Computed values

Q: What does ωB97M-V//ωB97X-D3(BJ) give for the gas-phase DEA reaction RuO2Br2 + e⁻ → RuOBr2 + O⁻ (remark: not checked against measurements; unsure, as CCSD(T) disagrees; a ground state's spin is unsure)?
A: The thermodynamic energy threshold E_thr at 0 K is 2.05 eV.

Task: estimate the r²SCAN-D4//ωB97X-D3(BJ) result for electron-impact cracking of PtOF gas to PtF⁺ + O + 2e⁻ (remark: not checked against measurements; a ground state's spin is unsure).
Answer: thermodynamic energy threshold E_thr at 0 K 14.71 eV

Task: estimate the r²SCAN-D4//ωB97X-D3(BJ) result for the gas-phase dissociative electron attachment e⁻ + VO(OiPr)2 → VO(OiPr)⁻ + OiPr (remark: not checked against measurements).
Answer: thermodynamic energy threshold E_thr at 0 K 3.20 eV

Q: What does CCSD(T)//ωB97X-D3(BJ) give for the gas-phase dissociative electron attachment e⁻ + Re(OH)3 → Re(OH)2⁻ + OH (remark: not checked against measurements)?
A: The thermodynamic energy threshold E_thr at 0 K is 2.99 eV.

Task: estimate the r²SCAN-D4//ωB97X-D3(BJ) result for the gas-phase dissociative ionization e⁻ + c-C5F8 → C5F7 (SMILES F[C]1C(F)=C(F)C(F)(F)C1(F)F) + F⁺ + 2 e⁻ (parent molecule: octafluorocyclopentene).
Answer: thermodynamic energy threshold E_thr at 0 K 21.87 eV

Task: estimate the r²SCAN-D4//ωB97X-D3(BJ) result for the gas-phase ion-pair formation e⁻ + OsOF2 → OsF2⁺ + O⁻ + e⁻ (remark: not checked against measurements).
Answer: thermodynamic energy threshold E_thr at 0 K 14.15 eV

Q: What does r²SCAN-D4//ωB97X-D3(BJ) give for dissociative ionization of gaseous GaCl(NH2) by electron impact to give GaCl + NH2⁺ + 2 e⁻ (remark: not checked against measurements)?
A: The thermodynamic energy threshold E_thr at 0 K is 12.49 eV.

Q: What does PBE0-D3(BJ)//ωB97X-D3(BJ) give for the gas-phase dissociative ionization e⁻ + AsH(iPr) → As(iPr) + H⁺ + 2 e⁻ (remark: not checked against measurements)?
A: The thermodynamic energy threshold E_thr at 0 K is 16.49 eV.

Q: What does r²SCAN-D4//ωB97X-D3(BJ) give for the gas-phase dissociative electron attachment e⁻ + Mo(C4H6)(CO) → Mo(CO)⁻ + 1,3-C4H6 (ligand: butadiene) (remark: not checked against measurements; a ground state's spin is unsure)?
A: The thermodynamic energy threshold E_thr at 0 K is 2.09 eV.

Task: estimate the ωB97M-V//ωB97X-D3(BJ) result for the gas-phase electron-impact dissociative ionization MnBr + e⁻ → Mn⁺ + Br + 2e⁻ (remark: not checked against measurements; includes a large, rough spin-orbit shift).
Answer: thermodynamic energy threshold E_thr at 0 K 10.23 eV

Task: estimate the PBE0-D3(BJ)//ωB97X-D3(BJ) result for the gas-phase dissociative ionization e⁻ + Ga(allyl)Me → Ga(allyl)⁺ + CH3 + 2 e⁻ (remark: not checked against measurements).
Answer: thermodynamic energy threshold E_thr at 0 K 8.41 eV

Task: estimate the r²SCAN-D4//ωB97X-D3(BJ) result for the process e⁻ + CHF2CHF → CHF2⁻ + CHF (DEA, gas phase) (parent molecule: 1,2,2-trifluoroethyl radical) (remark: not checked against measurements).
Answer: thermodynamic energy threshold E_thr at 0 K 3.36 eV